monoclinic AgMg2Ca3 in C2/m, neutral Ag-on-Mg antisite defect (next to 4 Ag, 8 Ca and 2 Mg), supercell size: 36 atoms | r²SCAN+SOC | density of states within about 0.4 eV of the Fermi level 0.732 states/eV per atom
tetragonal Au2AgCuBa4O8 in I4/mmm | PBEsol | density of states within about 0.4 eV of the Fermi level 0.676 states/eV per atom | energy of mixing from Ba2CuAuO4 and Ba2AgAuO4 in the P4/mmm structure -7.490 meV/atom
FeOs2RuAl8 in Pm | r²SCAN+rVV10 | density of states within about 0.4 eV of the Fermi level 0.284 states/eV per atom | spin polarisation near the Fermi level 16.33 % | largest spin moment on one atom 1.632 μB
tetragonal Al4Ga3CuBa2 in P-4m2, neutral Ba vacancy defect, supercell size: 30 atoms | PBEsol | density of states within about 0.4 eV of the Fermi level 0.394 states/eV per atom
rhombohedral Ni3Nb2Si in R-3m, neutral Ni-on-Nb antisite defect, supercell size: 24 atoms | SCAN | density of states within about 0.4 eV of the Fermi level 0.946 states/eV per atom
trigonal Pt2SrSi in P3_212 | r²SCAN+SOC | density of states within about 0.4 eV of the Fermi level 0.362 states/eV per atom
Ba4Ag2Ga in R-3m, neutral Ba vacancy (13-fold site), 28-atom cell | mBEEF | density of states within about 0.4 eV of the Fermi level 0.820 states/eV per atom
L12 FePd3 in Pm-3m, Au substituting for Pd, 1 in 24 | mTASK | density of states within about 0.4 eV of the Fermi level 0.574 states/eV per atom | spin polarisation near the Fermi level -34.57 % | largest spin moment on one atom 3.741 μB